crystal, space group, theory, result
InSr4P, P4/mmm, r2SCAN, resistivity times mean free path along worst axis 61.4 ×10⁻¹⁶ Ω m²; spin polarisation of current 96 %
Y2Zn7In, P-4m2, r2SCAN, plasma frequency 5.75 eV; rms Fermi velocity 7.36 ×10⁵ m/s; resistivity times mean free path 11.7 ×10⁻¹⁶ Ω m²; lowest plasma frequency 5.30 eV; highest plasma frequency 5.97 eV; resistivity times mean free path along best axis 10.9 ×10⁻¹⁶ Ω m²
Sn2Ni9Sb, P4/mmm, r2SCAN, states at the Fermi level per eV per atom of its element (Ni 3d) 0.34; states at the Fermi level per eV per atom of its element (Sn 5s) 0.003; states at the Fermi level per eV per atom of its element (Sn 5p) 0.15; states at the Fermi level per eV per atom of its element (Sb 5s) 0.006; states at the Fermi level per eV per atom of its element (Sb 5p) 0.27
TaCs2ClF6, C2/m, r²SCAN + spin-orbit coupling, valence spin splitting 0.00 meV; valence spin splitting coefficient α 0.00 eV Å; conduction split off energy 0.48 eV; conduction spin splitting 0.00 meV; conduction spin splitting coefficient α 0.00 eV Å
CuY2Ge3, Pmm2, r2SCAN, interband ε2 (3 eV) 14; interband ε2 (5 eV) 8.8
ZrPuCe2N4, P2/m, r2SCAN, nearest neighbours (Zr–N) 2.29 Å; nearest neighbours (Pu–N) 2.44 Å; nearest neighbours (Ce–N) 2.47 Å
RuZnLaBaO6, I-4, r2SCAN, formation energy -2.35 eV/atom
NiLa6As2, P-62m, r²SCAN+rVV10, resistivity times mean free path along worst axis 39.6 ×10⁻¹⁶ Ω m²